H/Si(111) surface, H-covered everywhere but the reaction site, reaction GeCl4(g) → GeCl3* + Cl* (dissociative adsorption) at two neighbouring top atoms (bare Si and bare Si), cell cross-section 1.15 nm² parallel to the surface / transition-state theory on r2SCAN+rVV10 (remark: this method missed its lab check on barriers) / log₁₀ of the rate of crossing the barrier from the gas, per free site, in s⁻¹, at p = 1 Torr and T = 400 °C 4.1 / log₁₀ of the rate of crossing the barrier from the gas, per free site, in s⁻¹, at p = 1 Torr and T = 600 °C 3.8 / log₁₀ of the rate of crossing the barrier from the gas, per free site, in s⁻¹, at p = 1 Torr and T = 800 °C 3.6 / log₁₀ of the rate of crossing the barrier from the gas, per free site, in s⁻¹, at p = 1 Torr and T = 1000 °C 3.6
hydroxylated (0001) surface of α-quartz SiO2 with 9.7 geminal silanol groups nm⁻², etch step (*O)2Si(OH)2 + HCl(g) → (*O)SiCl(OH)2 + *OH (HCl breaking the Si-O back bond), simulation cell with a 1.44 nm² cross-section parallel to the surface / transition-state theory on RPBE//r2SCAN+rVV10 (remark: r2SCAN+rVV10 missed its lab check on barriers) / log10 of the rate per vacant site in s⁻¹ for barrier crossing from the gas phase, 1 Torr and 25 °C -34.2 / log10 of the rate per vacant site in s⁻¹ for barrier crossing from the gas phase, 1 Torr and 250 °C -18.6 / log10 of the rate per vacant site in s⁻¹ for barrier crossing from the gas phase, 1 Torr and 600 °C -10.2